At the r²SCAN+rVV10 level, Rb4As3 (Cmcm) shows a ΔE_hull of 3 meV atom⁻¹, a cohesive energy per atom of 2.34 eV per atom and a ρ_calc of 3.74 g/cm^3.